DFT results

Formula  Method  Shortest distance across the interface [angstrom]  Interface dipole potential step ΔV [eV]
oP₁₀-CrB₄ (100) on top of orthorhombic BiInO₃ (100)  r2SCAN+rVV10  1.95  -0.10
fcc Cu (110) on top of columbite MgNb₂O₆ (010)  r2SCAN+rVV10  1.93  0.12
hexagonal NbN (101̄0) on top of trigonal La₂O₂Se (011̄1)  r2SCAN+rVV10  1.92  2.13
cubic YPt₃ (110) on top of hexagonal SrIn₂P₂ (101̄0)  r2SCAN+rVV10  2.19  1.71
β-Mo₂N (001) on top of orthorhombic BaZnF₄ (010)  r2SCAN+rVV10  2.25  1.28
I4/mmm In(101) on Cmcm YBO3(100)  r2SCAN+rVV10  2.37  1.13
hexagonal WN (101̄0) on top of tetragonal Ba₃TiS₅ (001)  r2SCAN+rVV10  2.21  2.56
P-3m1 ZrTe2(0001) on I-42d SiO2(001)  r2SCAN+rVV10  2.04  -1.10